Computed values

| Crystal | Space group | System | Theory | Remark | Result |
|---|---|---|---|---|---|
| orthorhombic RbNaTiO3 | Cmcm, no. 63 | - | PBEsol+DMFT | - | largest lasting moment of a d shell in the paramagnet 0.024 μB; largest instantaneous moment of a d shell 1.208 μB |
| Ru4NiAl5 | P4/mmm | - | r²SCAN | - | density 7.639 g/cm³; mean distance to the nearest neighbour 2.557 Å; lattice constant a 2.980 Å; lattice constant c 14.63 Å; mean distance from the Ni site to its 8 nearest neighbours 2.545 Å |
| orthorhombic SnGe2Si2 | Imm2, no. 44 | - | GGA-PBEsol | without LO-TO splitting | highest zone-center phonon 442 cm⁻¹ |
| cubic Ir7In | Fm-3m, no. 225 | - | GGA-PBEsol | - | formation energy 0.05 eV per atom |
| Pd2B | Pnnm | -3.6% biaxial strain in the (100) plane | HSE | - | density of states within about 0.2 eV of the Fermi level 0.199 states/eV per atom; energy relative to the unstrained cell 19.81 meV/atom; mean in-plane stress, positive in tension -7.656 GPa |
| trigonal Ti3TeSe5 | P31m, no. 157 | - | r2SCAN+D3(BJ) | - | formation energy -1.22 eV per atom |
| rhombohedral Zn4SnTe5 | R-3m, no. 166 | - | GGA-PBEsol | - | density of states within about 0.2 eV of the Fermi level 0.264 states/eV per atom |
| Hf2Se3Te | P3m1 | -1.5% uniaxial strain along [1-100] | LDA | - | density of states within about 0.2 eV of the Fermi level 0.194 states/eV per atom |
| tetragonal ScRhAu2 | P4/mmm, no. 123 | - | BEEF-vdW | doubtful | mean Fermi velocity 4.777 10⁵ m/s |
| tetragonal RhCu4Al5 | P4/mmm, no. 123 | - | r²SCAN | - | density of states within about 0.2 eV of the Fermi level 0.293 states/eV per atom |
| hexagonal LaYPd4Al2 | P-6m2, no. 187 | - | PET-OMat-S (machine-learned potential) | without LO-TO splitting | highest zone-center phonon 273 cm⁻¹ |
| PoCl | C2/m | +0.75% biaxial strain in the (001) plane | HSE06+D3(BJ) | - | volume 29.5 Å³ per atom |
| rhombohedral MgCd3S2Se2 | R3m, no. 160 | -2% biaxial strain in the (0001) plane | r²SCAN | - | volume 20.5 Å³ per atom |
| cubic TiRuRhMg | F-43m, no. 216 | - | PET-MAD-S 1.6 (machine-learned potential) | without LO-TO splitting | highest zone-center phonon 313 cm⁻¹ |
| trigonal Si5C | P3m1, no. 156 | - | PET-OMat-S (machine-learned potential) | without LO-TO splitting | highest zone-center phonon 724 cm⁻¹ |
| tetragonal HfNi2B2 | I4/mmm, no. 139 | - | SevenNet-l3i5 (machine-learned potential) | without LO-TO splitting | highest zone-center phonon 747 cm⁻¹ |
| rhombohedral Ni2Co3 | R-3m, no. 166 | - | GGA-PBEsol | - | transverse speed of sound in a polycrystal 3.616 km/s; elastic Debye temperature 549.6 K |
| rhombohedral ZrTiNSe | R3m, no. 160 | - | AM05 | - | density of states within about 0.2 eV of the Fermi level 0.563 states/eV per atom; mean Fermi velocity 4.097 10⁵ m/s |
| orthorhombic GaAlNAs | Pmn2_1, no. 31 | - | r²SCAN | - | bulk modulus 105 GPa |
| cubic CaTe | F-43m, no. 216 | at 1.5 GPa | PET-OMat-S+D3(BJ) (machine-learned potential) | - | enthalpy relative to the NiAs type structure 416.2 meV/atom |
| Sn4Ge7Si | P3m1 | -1% biaxial strain in the (0001) plane | BLYP | - | density of states within about 0.4 eV of the Fermi level 0.193 states/eV per atom; energy relative to the unstrained cell 1.561 meV/atom; mean in-plane stress, positive in tension -0.917 GPa |
| cubic Pt7Pd | Fm-3m, no. 225 | - | TM | - | volume 15.0 Å³ per atom |
| tetragonal LaCoP | I4_1md, no. 109 | - | optB88-vdW | - | density of states within about 0.2 eV of the Fermi level 1.065 states/eV per atom |
| rhombohedral Ti2GaO | R3m, no. 160 | - | GGA-PBEsol | without LO-TO splitting | highest zone-center phonon 521 cm⁻¹ |